DFT results

## a-Si<sub>4</sub>O<sub>5</sub>N<sub>2</sub>, one HF molecule, site of lowest insertion energy in one supercell, nearest atom of the unperturbed glass 2.6 Å from its center, tightest contact H–N 1.62 Å
rev-vdW-DF2 on r²SCAN+rVV10 geometries results
remark: not checked against measurements; a learned potential made the glass; for the intact gas, which may also react with the glass
E(host + dissolved gas) − E(host) − E(free gas): -0.46 eV